Computed values

Formula & Space group & System & observed & Functional & Remark & Result \\
\hline
ordered Sn1.5Ge0.5C & Cm & - & - & GGA-PBEsol & - & electronic DOS in a window of about ±0.4 eV centered on the Fermi energy 0.115 states/eV per atom; maximum zone-centre vibrational frequency of the computational cell 562.4 cm^-1 \\
Ba2AgAuSb2 & P-6m2 & - & - & GGA-PBEsol & - & ΔHf -0.86 eV per atom \\
Ni5Ge & Cmmm & - & - & MACE-MPA-0 (machine-learned potential) & - & min. optical phonon freq. at Γ (imag. as negative) 143.2 cm^-1 \\
Ta4Cr3 & P6/mmm & +1.2% uniaxial strain along [0001] & - & r²SCAN & - & electronic DOS in a window of about ±0.2 eV centered on the Fermi energy 0.698 states/eV per atom; strain energy per atom 2.209 meV/atom; longitudinal stress in uniaxial tension (+) or compression (−) 3.886 GPa \\
Sc3Pd2Au & P4/mmm & on the lattice of Sc3Pd2Cu & - & HSE & - & electronic DOS in a window of about ±0.2 eV centered on the Fermi energy 0.485 states/eV per atom \\
Cs2MgI2Br2 & I4/mmm & - & - & r²SCAN+D3(BJ)-ATM & - & direction-averaged optical dielectric constant 3.105; long-wavelength refractive index n∞ averaged over polarisation directions 1.762; birefringence (ne − no) 0.007 \\
YAlO3 & Pmc21 & - & - & r²SCAN+rVV10 & - & calculated Eg 5.01 eV \\
GeClBr & C2/m & at 2 GPa & - & r²SCAN+rVV10 & - & min. optical phonon freq. at Γ (imag. as negative) 55.04 cm^-1 \\
SrIrCuZn & R3m & - & - & v2-sregTM & - & electronic DOS in a window of about ±0.2 eV centered on the Fermi energy 0.447 states/eV per atom; mean Fermi speed 4.843 10⁵ m/s \\
ScPdIn2 & P4/mmm & - & - & GGA-PBEsol & - & compression modulus 96 GPa \\
Ti2W2CN & I-4m2 & - & - & SevenNet-l3i5 (machine-learned potential) & - & min. optical phonon freq. at Γ (imag. as negative) 98.97 cm^-1 \\
BaPt3Ag2 & P6/mmm & - & - & MACE-MPA-0 (machine-learned potential) & - & atomic volume 20.8 Å³ per atom \\
NiAs-type NbS & - & uniaxial strain ε = +1% along [1-100] & - & MACE-MPA-0 (machine-learned potential) & - & strain energy per atom 0.705 meV/atom; longitudinal stress in uniaxial tension (+) or compression (−) 1.449 GPa \\
LuNbO4 & C2/m & - & - & GGA-PBEsol & without LO-TO splitting & highest optical phonon frequency at Γ 847 cm^-1 \\
CaCd3 & Pm-3m & - & - & PBEsol+D3(BJ) & - & electronic DOS in a window of about ±0.2 eV centered on the Fermi energy 0.545 states/eV per atom; mean Fermi speed 8.053 10⁵ m/s \\
CdGaAsTe & R3m & - & - & MACE-MPA-0 (machine-learned potential) & - & GH 18.74 GPa; VRH-averaged elastic modulus E 49.14 GPa; elastic tensor component C11 66.10 GPa; elastic tensor component C12 26.44 GPa; elastic tensor component C13 28.93 GPa; elastic tensor component C33 96.09 GPa \\
ScZnGaO4 & Imma & - & - & GGA-PBEsol & - & average electron effective mass 0.29 m0 \\
ZrTaAlC & P-3m1 & - & - & WC & - & atomic volume 15.5 Å³ per atom \\
Cd2Zn4SeS5 & P1 & - & - & PET-MAD-S 1.6 (machine-learned potential) & - & atomic volume 21.8 Å³ per atom \\
TiAg3 & P63/mmc & (0001) plane strained biaxially by +2%, remaining dimensions unchanged & - & EAM (force field) & - & strain energy per atom 9.744 meV/atom; average in-plane normal stress (+ tensile, − compressive) 4.141 GPa \\
Sc2Co & I4/mcm & - & - & PET-OMat-S (machine-learned potential) & without LO-TO splitting & highest optical phonon frequency at Γ 221 cm^-1 \\
PbSb2O6-type CaSb2O6 & P-31m & -1.5% biaxial strain in the (0001) plane & - & mBJ & - & average electron effective mass 0.59 m0 \\
Cr3Ge & Pm-3n & -3% biaxial strain in the (111) plane & - & r²SCAN & - & min. optical phonon freq. at Γ (imag. as negative) 168.8 cm^-1 \\
AlSb & F-43m & -3.6% biaxial strain in the (001) plane & unstrained AlSb (zincblende, F-43m): thermal conductivity = 0.56 W/(cm K) (polycrystal, 300 K, large grain) & GGA-PBEsol & doubtful: two programs disagree under PBEsol & lattice thermal conductivity parallel to c (300 K) 39.05 W m⁻¹ K⁻¹ \\